Task: estimate the r²SCAN+rVV10//rev-vdW-DF2 result for the decomposition of surface-bound SiHF to surface-bound SiF and hydrogen adatom on Pt(111) (remark: the same calculation in rev-vdW-DF2 missed its lab check; the saddle is mainly another motion than the bond's breaking).
Answer: activation barrier relative to the adsorbed reactant 0.04 eV

Q: What does HSEsol give for Li incorporated on the Ga sublattice neighboring a Li interstitial in GaN (gallium nitride) (ground-state structure at each charge state q) (remark: not checked against measurements)?
A: The (0/-1) CTL above the VBM is 0.53 eV, the pressure dependence of the (0/-1) level above E_V, d(E_T − E_V)/dP is -11 meV/GPa and the pressure coefficient of the (0/-1) transition level relative to the conduction band, as depth below the CBM is 48 meV/GPa.

Q: What does r²SCAN+rVV10 give for the band of the O-H stretch of weakly hydrogen-bonded OH bonded to two Al (the higher in wavenumber of 2 such; 2 modes per cell) at the reacting site after the step Ru(chd)(CO)3 → Ru(chd)(CO)2* + CO (chd = 1,3-cyclohexadiene) on hydroxylated α-Al2O3(0001) with a bridging OH density of 15.3 nm⁻² (A_cell = 1.4 nm²) (remark: such values missed their lab check in r2SCAN+rVV10; the product may have lower forms)?
A: The harmonic vibrational frequency (intensity-weighted average) is 3861 cm⁻¹ and the ω_harm (D in place of H) is 2810 cm⁻¹.

Q: What does LAK on r²SCAN geometries give for an O atom (bonded to 1 Ga and 3 Zn at 1.85 to 2.08 Å) in amorphous In-Ga-Zn oxide (In:Ga:Zn = 1:1:4) (defect-free, quenched sample 6) (remark: such values missed their lab check; a learned potential made the glass)?
A: The ¹⁷O quadrupolar coupling constant C_Q is 2.78 MHz.

Q: What does hybrid DFT (HSE06) give for S incorporated on the O sublattice neighboring S incorporated on the O sublattice in β-gallium oxide (charge +1, spin 1/2, on the O site with 3 Ga at a mean 1.91 Å and the O site with 3 Ga at a mean 1.91 Å, about Ci symmetry, nucleus: O with 3 Ga at 1.84 to 1.93 Å, 3.15 Å from the atom with the most spin, mean of 2 alike) (remark: this charge is never the stable one)?
A: The net p-electron spin within the atom's projector augmented-wave sphere is 0.021 electrons.

Q: What does r²SCAN+rVV10 give for an F atom (bonded to C; one of 3 alike) of intact adsorbed CF4 on pristine β-Si3N4(0001) (adsorbate coverage of 0.67 per nm²) (remark: the surface is metastable, as it has a lower form; at best metastable, as a reacted form is lower)?
A: The length of the F–C bond is 1.30 Å and the vertical distance above the highest heavy atom of the adsorbate-free surface is 3.0 Å.

Task: estimate the ωB97M-V//ωB97X-D3(BJ) result for an intermediate of the gas-phase ligand exchange Ti(N(CH3)2)2Cl2 + SiH2Cl2 → Ti(N(CH3)2)Cl3 + SiH2ClN(CH3)2 (2S+1 = 1, both reactant-side and product-side bonds present) (remark: not checked against measurements).
Answer: H_rel (298 K, separated reactants as zero) -0.9 kJ mol⁻¹

Task: estimate the DFT (r2SCAN) result for V_Ge near the SiO2/Si0.5Ge0.5(001) interface with Si0.5Ge0.5 coherently strained to Si (distance into Si0.5Ge0.5 from interface 2: 6.2 Å, first coordination shell of 2 Ge and 2 Si) (remark: one site in one model; not converged with the cell's size; the same calculation in HSE06 missed its lab check).
Answer: (-1/-2) charge transition level above the VBM of Si0.5Ge0.5 0.29 eV

Q: What does binary-encounter-Bethe (BEB) theory on G0W0 levels//ωB97X-D3(BJ) give for gaseous Ta(NEtMe)3 (name: tris(ethylmethylamido)tantalum) (remark: not checked against measurements)?
A: The total electron-impact ionization cross section at 50 eV is 41.6 Å², the total electron-impact ionization cross section at 70 eV is 43.0 Å², the total electron-impact ionization cross section at 100 eV is 41.2 Å², the total electron-impact ionization cross section at 200 eV is 32.1 Å², the total electron-impact ionization cross section at 500 eV is 18.6 Å² and the total electron-impact ionization cross section at 1000 eV is 11.2 Å².

Q: What does HSE06-D3//r²SCAN+rVV10 give for HCOOH adsorbed on Si(111), with one Cl on each top Si atom (coverage 0.87 per nm², intact) (remark: not checked against measurements)?
A: The ΔE_ads (negative means binding) is -0.20 eV.

Q: What does r²SCAN with a full core hole give for an O atom (neighbours Zn at 1.99 Å (which has 4 O), In at 2.11 Å (6 O), Zn at 2.16 Å (5 O), In at 2.20 Å (6 O)) in non-crystalline In-Zn oxide of metal composition In:Zn = 1:3 (quench 5, defect-free, rearranged to lower energy, 1 eV broadening, energies calibrated to expt. ZnO peak) (remark: such values missed their lab check; a learned potential made the glass)?
A: The O K-edge absorption onset at a cross section of 0.25 Mb is 531.75 eV, the O K-edge XAS centroid (528–548 eV) is 538.07 eV, the location of the 1st of 4 maxima in the O K-edge absorption cross-section is 533.4 eV, the position of the 2nd of 4 oxygen K-edge absorption peaks is 535.3 eV, the O K-edge photoabsorption peak location (no. 3 of 4) is 537.9 eV and the position of the 4th of 4 absorption peaks at the O K edge is 541.8 eV.

Q: What does DFT (r2SCAN) give for Sc incorporated on the Al sublattice neighboring an Al vacancy in AlN (aluminum nitride) (spin magnetic moments of 1 and 0 μB in charge states -2 and -3, respectively, metastable in charge state -2) (remark: the carrier moves to other atoms on the way, and a lower barrier may exist; such barriers missed their lab check, and real ones can be far lower)?
A: The hole capture barrier from Marcus theory (initial charge state -3) is 1.09 eV.

Task: estimate the HSE06 on r²SCAN geometries result for an In atom (bonded to 6 O; 3.50 Å from the defect) at an O vacancy (charge 0; the missing O was bonded to 2 In and 2 Ga; nearest metals Ga at 1.7 Å, Ga at 1.8 Å, In at 2.0 Å, In at 2.4 Å and In at 3.5 Å) in amorphous In-Ga-Zn-O (In:Ga:Zn = 3:2:1) (remark: such values missed their lab check, which had only other elements; a learned potential made the glass; includes a lasting rearrangement of the glass).
Answer: C_Q(¹¹⁵In) 168 MHz

Task: estimate the RPBE on rescaled r²SCAN geometries result for a single H atom inserted into amorphous W2C (ensemble average over cells, strongest binding site half occupied when equilibrated with ideal H2 gas) (remark: not checked against measurements; a learned potential made the glass).
Answer: lg(p_gas/bar) at 25 °C 10.1, lg(p_gas/bar) at 100 °C 9.5 and lg(p_gas/bar) at 400 °C 8.4

Q: What does r²SCAN+rVV10 give for polar orthorhombic (Pca21) HfO2 with N on 1.56% of the anion sites and H on 1.56% of the anion sites (stress-free, Hf32O62NH cell, uniform polarization reversal with oxygen crossing the cation planes, through Pbcm) (remark: this method missed its lab check; real films switch at far lower fields)?
A: The intrinsic coercive field from the maximum slope of the switching path, forward is 19.2 MV/cm and the E_c (intrinsic, max. path slope, backward) is 18.9 MV/cm.

Task: estimate the RPBE on rescaled r²SCAN geometries result for a free-standing wire, 1.27 nm across and running along [110], of TaC (tantalum carbide) (Fm-3m) (36 atoms per unit cell, composition Ta18C18) (remark: functionals differ widely on its moments; its moments gain little, and may vanish with more k-points; another spin state competes).
Answer: maximum atomic magnetic moment 0.00 Bohr magnetons